Simulation summary

| crystal | case | theory | remark | ¹⁷O C_Q [MHz] | quadrupolar asymmetry |
|---|---|---|---|---|---|
| amorphous InGaZnO₄ (a-InGaZnO₄) | O atom (of a hydroxyl; neighbours Zn at 2.07 Å (which has 5 O), In at 2.30 Å (5 O); H at 0.971 Å; 0.97 Å from the defect) at interstitial H (charge -1; as a hydroxyl; nearest metals Zn at 2.4 Å, Ga at 2.4 Å, Zn at 2.5 Å, In at 2.7 Å and In at 2.8 Å) | r²SCAN | such values missed their lab check; a learned potential made the glass; metals trap two of the electrons, and in HSE06 such forms are almost never as stable as charge +1 | -5.98 | 0.53 |